[r2SCAN] V₃Mn₄Fe in P4/mmm: states at the Fermi level per eV per atom of its element (V 3d) = 0.53, states at the Fermi level per eV per atom of its element (Mn 3d) = 0.41, states at the Fermi level per eV per atom of its element (Fe 3d) = 1.11
[r2SCAN] Y₂Co₂Ag in P4/mbm: states at the Fermi level per eV per atom of its element (Y 4d) = 0.55, states at the Fermi level per eV per atom of its element (Co 3d) = 0.72, states at the Fermi level per eV per atom of its element (Ag 4d) = 0.039
[r2SCAN] MgAg₄ in I4/m: states at the Fermi level per eV per atom of its element (Ag 4d) = 0.034
[r2SCAN] SrPdAu₂Ge in Imm2: states at the Fermi level per eV per atom of its element (Sr 4d) = 0.33, states at the Fermi level per eV per atom of its element (Pd 4d) = 0.30, states at the Fermi level per eV per atom of its element (Au 5d) = 0.11, states at the Fermi level per eV per atom of its element (Ge 4s) = 0.057, states at the Fermi level per eV per atom of its element (Ge 4p) = 0.63
[r2SCAN] Ba2NiSi3 in P-62m: states at the Fermi level per eV per atom of its element (Ba 5d) = 0.57, states at the Fermi level per eV per atom of its element (Ni 3d) = 0.35, states at the Fermi level per eV per atom of its element (Si 3p) = 0.30
[r2SCAN] CaCu₆In₆ in Immm: states at the Fermi level per eV per atom of its element (Ca 3d) = 0.48, states at the Fermi level per eV per atom of its element (Cu 3d) = 0.088, states at the Fermi level per eV per atom of its element (In 5s) = 0.057, states at the Fermi level per eV per atom of its element (In 5p) = 0.33
[r2SCAN] Y₃Co₄Ni₂ in P6̄m2: states at the Fermi level per eV per atom of its element (Y 4d) = 0.37, states at the Fermi level per eV per atom of its element (Co 3d) = 0.79, states at the Fermi level per eV per atom of its element (Ni 3d) = 0.55
[r2SCAN] HfCuGe in P6₃/mmc: states at the Fermi level per eV per atom of its element (Hf 5d) = 0.64, states at the Fermi level per eV per atom of its element (Cu 3d) = 0.076, states at the Fermi level per eV per atom of its element (Ge 4s) = 0.007, states at the Fermi level per eV per atom of its element (Ge 4p) = 0.12
[r2SCAN] Ca3Ni4Sn4 in I-43m: states at the Fermi level per eV per atom of its element (Ca 3d) = 0.33, states at the Fermi level per eV per atom of its element (Ni 3d) = 0.87, states at the Fermi level per eV per atom of its element (Sn 5s) = 0.025, states at the Fermi level per eV per atom of its element (Sn 5p) = 0.47
[r²SCAN+rVV10] Ca4YSe5 in I4/m: states at the Fermi level per eV per atom of its element (Ca 3d) = 0.28, states at the Fermi level per eV per atom of its element (Y 4d) = 1.01, states at the Fermi level per eV per atom of its element (Se 4p) = 0.033
[r2SCAN] La2YInC in P4/mmm: states at the Fermi level per eV per atom of its element (La 5d) = 0.30, states at the Fermi level per eV per atom of its element (La 4f) = 0.041, states at the Fermi level per eV per atom of its element (Y 4d) = 0.32, states at the Fermi level per eV per atom of its element (In 5s) = 0.005, states at the Fermi level per eV per atom of its element (In 5p) = 0.36, states at the Fermi level per eV per atom of its element (C 2p) = 0.28
[r2SCAN] Hf₂Fe₃Ge in P6₃/mmc: states at the Fermi level per eV per atom of its element (Hf 5d) = 0.37, states at the Fermi level per eV per atom of its element (Fe 3d) = 0.34, states at the Fermi level per eV per atom of its element (Ge 4s) = 0.012, states at the Fermi level per eV per atom of its element (Ge 4p) = 0.17
[r2SCAN] W₂Cu₃Ga₈ in I4̄3d: states at the Fermi level per eV per atom of its element (W 5d) = 0.42, states at the Fermi level per eV per atom of its element (Cu 3d) = 0.063, states at the Fermi level per eV per atom of its element (Ga 4s) = 0.017, states at the Fermi level per eV per atom of its element (Ga 4p) = 0.21
[r2SCAN] ScRh₂ in Fd3̄m: states at the Fermi level per eV per atom of its element (Sc 3d) = 0.49, states at the Fermi level per eV per atom of its element (Rh 4d) = 0.51
[r2SCAN] La4AgZn in P4/mmm: states at the Fermi level per eV per atom of its element (La 5d) = 0.93, states at the Fermi level per eV per atom of its element (La 4f) = 0.10, states at the Fermi level per eV per atom of its element (Ag 4d) = 0.071, states at the Fermi level per eV per atom of its element (Zn 3d) = 0.013
[r2SCAN] Ir₂MnAl in P4/mmm: states at the Fermi level per eV per atom of its element (Ir 5d) = 0.53, states at the Fermi level per eV per atom of its element (Mn 3d) = 0.34, states at the Fermi level per eV per atom of its element (Al 3p) = 0.10